crystal; space group; system; functional; remark; result
HfMoN; P4/nmm; -; optB88-vdW; -; volume 13 A^3/atom
Ti4RuPd; P4/mmm; under biaxial strain of -3% in the (001) plane; DFT-PBEsol; without LO-TO splitting; highest phonon wavenumber at q = 0 (without LO–TO splitting) 330 cm^-1
Pt3STeSe4; P1; -; rVV10; -; "density of states N(E) averaged over approximately EF ± 0.4 eV 0.297 states/eV per atom; shear modulus (VRH average) 30.68 GPa; Hill Young's modulus EH 77.29 GPa; highest zone-center phonon frequency of the computed cell 261.9 cm^-1; formation energy referenced to the R3 phases of Pt3SSe5 and Pt3STe5 5.998 meV atom⁻¹; isotropic Poisson ratio (VRH) 0.260"
Hf2MnNi; Immm; -; DFT-r2SCAN; -; "density of states N(E) averaged over approximately EF ± 0.4 eV 0.772 states/eV per atom; highest zone-center phonon frequency of the computed cell 228.4 cm^-1"